Crystal & Symmetry & Theory & Remark & Result \\
\hline
Fm-3m SrSe(100) on Pm-3m SrTiO3(100) & - & r2SCAN+rVV10 & - & work of separation (WoS) 0.630 J m-2; shortest interatomic distance across the interface 2.58 Å; interface dipole -0.117 eV \\
CoB(001) (Pnma)/CdS(10-10) (P6₃mc) & - & r2SCAN+rVV10 & this method failed a lab check: work of separation & work of separation (WoS) 1.50 J m-2 \\
Mg2ZnO3 & Immm & r²SCAN & - & formation energy -2.52 eV/atom \\
ZrO₂(100) (P4₂/nmc) grown on CdCN₂(01-12) (R-3m) & - & r2SCAN+rVV10 with HSE06 band edges & - & valence band step from CdCN₂ to ZrO₂ -1.57 eV; conduction band step from CdCN₂ to ZrO₂ 0.528 eV \\
RbHoSe₂(10-14) (R-3m) grown on InP(110) (F-43m) & - & r2SCAN+rVV10 with HSE06 band edges & 4f levels left out & valence band step from InP to RbHoSe₂ -0.146 eV; conduction band step from InP to RbHoSe₂ 1.04 eV \\
PbTe(100) (Fm-3m) grown on Sr₃GeO(010) (Pnma) & - & r2SCAN+rVV10 with HSE06 band edges & - & valence band step from Sr₃GeO to PbTe -0.934 eV; conduction band step from Sr₃GeO to PbTe -1.21 eV \\
YPt₃(110) (Pm-3m) on a MgGeAs₂(110) (I-42d) substrate & - & r2SCAN+rVV10 with HSE06 band edges & this method failed a lab check: a barrier's change between two metals on one substrate & n-SBH 0.971 eV; p-SBH 0.542 eV \\
Sc5HfC4 & C2/m & r²SCAN & - & theoretical band gap E_g 0.00 eV \\
Rb₂PtC₂(11-20) (P-3m1) grown on Ca₄P₂O(101) (I4/mmm) & - & r2SCAN+rVV10 with HSE06 band edges & - & valence band step from Ca₄P₂O to Rb₂PtC₂ -0.0734 eV; conduction band step from Ca₄P₂O to Rb₂PtC₂ -0.621 eV \\
Y contact to AlP(110) & - & r2SCAN with HSE06 band edges & this method failed a lab check: a barrier's change between two contacts on one III–V crystal; this method failed a lab check: a barrier's change between two nitrides or other such compounds on Si or Ge & n-SBH 0.485 eV; p-SBH 1.77 eV \\
Pm-3m NbO(100) on P63/mmc Hf(10-11) & - & r2SCAN+rVV10 & - & work of separation (WoS) 4.34 J m-2; shortest interatomic distance across the interface 2.32 Å; Φ(NbO) − Φ(Hf) -0.654 eV \\
Pm-3m Ni3Ge(110) on Ia-3 In2O3(110) & - & r2SCAN+rVV10 & - & shortest interatomic distance across the interface 1.83 Å; interface dipole -0.192 eV \\
Ni contact to Ge(110) & - & r²SCAN & - & energy per unit interface area 0.346 J m-2 \\
Pm(0001) (P6₃/mmc)/CaBr₂(110) (Pnnm) & - & r2SCAN+rVV10 & - & shortest interatomic distance across the interface 2.94 Å; interface dipole -0.437 eV \\
Ru(10-10) (P6₃/mmc) on a NaNO₃(10-14) (R-3c) substrate & - & r2SCAN+rVV10 with HSE06 band edges & this method failed a lab check: a barrier's change between two metals on one substrate & n-SBH 0.884 eV; p-SBH 4.25 eV \\
ThSe(100) (Fm-3m)/MgB₄(001) (Pnma) & - & r2SCAN+rVV10 & - & shortest interatomic distance across the interface 2.57 Å; interface dipole -2.01 eV \\